Calculated properties

With DFT-r2SCAN, we obtain for O on Se's site next to interstitial H in 2H-WSe2 (space group P63/mmc) (2H polytype, at the measured lattice, charge +1, atom: Se with 3 W at 2.52 Å and 1 O at 2.86 Å, 2.9 Å from the defect) a QTAIM atomic charge of Se in the ground state of -0.53 e and a Se Bader charge variation ΔQ with respect to the perfect lattice of 0.02 e.